Calculated properties

crystal	system	functional	remark	isotropic ¹⁷O hyperfine coupling [MHz]	principal ¹⁷O hyperfine value (smallest in size) [MHz]	principal ¹⁷O hyperfine value (middle in size) [MHz]	principal ¹⁷O hyperfine value (largest in size) [MHz]
underdense amorphous InGaZnO₄ of density 5.24 g/cm³	O atom (neighbours Zn at 1.91 Å (which has 3 O), In at 2.06 Å (4 O), In at 2.29 Å (6 O); 1.98 Å from the defect) with the most spin in its sphere at an O vacancy holding one H (charge 0; as H on metal; the missing O was bonded to 1 In and 2 Zn; nearest metals Zn at 1.8 Å, In at 1.9 Å, Zn at 2.1 Å, Zn at 2.5 Å and Zn at 3.2 Å)	LAK on r²SCAN geometries	not checked against measurements; a learned potential made the glass; this form is never the stable one in HSE06	-74.0	-52.0	-53.0	-118